DFT results

* At₂Cl₂Cs₂Sn(1 0 0) slab [I4/mmm, #139], 13.9 Å film: r2SCAN CBM depth below vacuum 2.8 eV
* Rb2Pd3S4 [Fddd], (010) surface, 5.4 Å film: r2SCAN CBM depth below vacuum 3.5 eV